DFT results

Pb₂TaRuO₆(112̄0) surface (space group R3̄, #148), 11.3 Å film / SevenNet-l3i5 (machine-learned potential) / surface energy per unit area: 0.84 J/m^2
Fe₂Co₃Ga (space group C2/m, #12) / DFT (r2SCAN) / cell volume per atom: 11.6 A^3/atom
YAu₄(100) surface (space group C2/m, #12), 10.0 Å film / PET-OMAD-S (machine-learned potential) / surface energy per unit area: 1.39 J/m^2
V₃Pd₅ (space group Cmmm, #65), neutral Pd antisite on the vanadium site (next to 8 Pd and 4 V), 32-atom cell / DFT-PBEsol / near-Fermi-level density of states (DOS, window half-width ≈ 0.4 eV): 1.127 states/eV per atom / spin polarisation near the Fermi level: 8.27 % / total magnetization of the cell: 0.949 Bohr magnetons / maximum spin magnetic moment on a single atom: 0.477 Bohr magnetons